First-principles data

BPSG (Si28B6P4O75 model, Si:B:P = 14:3:2), reaction P=O + H2O → P(OH)-OH of one molecule with one P=O bond, at one 1.46 Å bond picked for a low product, with the attacked P bonded to 4 O, and the double bond's O to 1 P; transition-state theory on r²SCAN+rVV10 (remark: not checked against measurements; the glass is a bond-switching model; other bonds change too; may be several orders of magnitude too high; includes the molecule's move from another atom, where it may react more easily; no tunnelling or back reaction); log₁₀ k (k in s⁻¹, from the reactant complex, 25 °C) -26.4